Simulation summary

HSE03 run on TiGeO4 [Pnc2], keeping the SnGeO4 lattice finished: theoretical band gap = 3.45 eV
HSE03 run on CdHgS2 [P3m1], uniaxial [11-20] strain of -1% finished: theoretical band gap = 0.90 eV
PBEsol run on TaTi3Si4 [Pmmm], uniaxial [100] strain of +1.6% finished: theoretical band gap = 0.00 eV
LDA run on BN [Fmm2], -1.2% isotropic strain within the (010) plane finished: theoretical band gap = 3.03 eV; vs observed: unstrained BN (h-BN, P63/mmc): band gap = 5.9 eV (approximate)